Simulation summary

When polar o-ZrO2 co-doped on the cation sublattice with Ba (3.12%) and Ta (6.25%) (fully relaxed, one Zr29Ta2BaO64 SQS, uniform shift-across (SA) switching path through Pbcm, O passing through the cation planes) is calculated with r2SCAN (remark: the same calculation in r2SCAN+rVV10 missed its lab check; real films switch at far lower fields), the intrinsic coercive field from the maximum slope of the switching path, forward is 14.5 MV/cm and the intrinsic E_c from the steepest slope of the path (backward) is 15.3 MV/cm.